Calculated properties

CoPtCl6 [C2/c]; HSE; calculated smallest direct band-gap energy Eg,dir: 3.17 eV; calculated band gap including spin-orbit coupling: 3.14 eV